Calculated properties

formula  space group  case  functional  remark  result
RuIr₃  Pm3̄m  -  hybrid DFT (HSE06)  doubtful  mean Fermi velocity 9.018 10⁵ m/s
LaGe  F4̄3m  -  DFT (PBEsol)  doubtful  mean Fermi velocity 3.878 10⁵ m/s
CdGa3  Cmmm  -  hybrid DFT (HSE06)  doubtful  mean Fermi velocity 13.93 10⁵ m/s
In₂Bi  Fm3̄m  -  SCAN  doubtful  mean Fermi velocity 5.691 10⁵ m/s
GaAlNSb  P3m1  -  BEEF-vdW  doubtful  mean Fermi velocity 5.227 10⁵ m/s
NbWMo2  Fm-3m  on the lattice of NbWCr2  DFT (r2SCAN)  doubtful  mean Fermi velocity 7.514 10⁵ m/s
WCu₃  Fm3̄m  -3.6% biaxial strain in the (001) plane  DFT (r2SCAN)  -  mean Fermi velocity 3.615 10⁵ m/s; energy relative to the unstrained cell 0.533 meV/atom; mean in-plane stress, positive in tension -0.081 GPa
NbS  P6₃/mmc  started as wurtzite  DFT (r2SCAN)  -  mean Fermi velocity 3.741 10⁵ m/s; energy relative to the NiAs type structure 470.9 meV/atom
In  P63/mmc  -  DFT (PBEsol)  doubtful  mean Fermi velocity 13.05 10⁵ m/s
tetra-auricupride (AuCu)  -  +1.6% uniaxial strain along [110]  WC  doubtful  mean Fermi velocity 9.719 10⁵ m/s
Pb2TeSe  P4/mmm  -  WC  doubtful  mean Fermi velocity 3.930 10⁵ m/s
InBi  P6̄m2  +1% uniaxial strain along [0001]  r2SCAN+D3(BJ)  -  mean Fermi velocity 10.15 10⁵ m/s